Simulation summary

Within r2SCAN meta-GGA, ScNbO4 in Pnc2 is found to have a pressure coefficient of the band gap dE_g/dP of -2.3 meV/GPa, a calculated ∂Eg/∂(ln V) of 0.38 eV, a calculated direct-gap volume deformation potential aV of 0.17 eV and a hydrostatic bulk modulus of 164 GPa.